Computed values

NbS₂Se₂Sn (#187) (P = 0.5 GPa) was studied in rVV10, where its electronic DOS in a window of about ±0.2 eV centered on the Fermi energy equals 0.633 states/eV per atom.

Within DFT-LDA, rock-salt tin arsenide (P = 4 GPa) is found to have an electronic DOS in a window of about ±0.2 eV centered on the Fermi energy of 0.292 states/eV per atom and an average Fermi velocity of 15.80 10⁵ m/s.

Ag₅Pt (#187) was studied in HSE, where its electronic DOS in a window of about ±0.2 eV centered on the Fermi energy equals 0.254 states/eV per atom.

HgPb₂S₄Sn (#25) was studied in rev-vdW-DF2, where its electronic DOS in a window of about ±0.2 eV centered on the Fermi energy equals 0.128 states/eV per atom.

Within r2SCAN+D3(BJ), Ge3SeS5 (P3m1) (on the lattice of Pt3SeS5) is found to have an electronic DOS in a window of about ±0.2 eV centered on the Fermi energy of 0.073 states/eV per atom.

Within r²SCAN, PtScZn (#107) is found to have an electronic DOS in a window of about ±0.2 eV centered on the Fermi energy of 0.328 states/eV per atom, an average Fermi velocity of 5.287 10⁵ m/s, a ħω_p (directional average) of 4.017 eV, an ab-plane unscreened plasma frequency of 4.529 eV, an ωp ∥ c of 2.718 eV and a ρ × λ (directional average) of 17.45 10⁻¹⁶ Ω m².

Within HSE, CrNbRuTa (#99) is found to have an electronic DOS in a window of about ±0.2 eV centered on the Fermi energy of 0.241 states/eV per atom and an average Fermi velocity of 5.270 10⁵ m/s.

AsLaMn (#129) was studied in LDA (VWN), where its electronic DOS in a window of about ±0.2 eV centered on the Fermi energy equals 0.928 states/eV per atom, its spin polarisation near the Fermi level equals -23.10 % and its max. atomic spin moment ms equals 1.591 Bohr magnetons.